[DD-PBE0 on HSE06 geometries] MgO, titanium–boron defect pair (Ti(Mg)–B(Mg)), charge +2, spin 1/2, about C1 symmetry, nucleus: Mg with 6 O at 2.07 to 2.24 Å, 2.94 Å from the atom with the most spin: quadrupole coupling eQVzz/h of ²⁵Mg = 5.71 MHz, net spin on the atom (in its Voronoi cell) = 0.002 electrons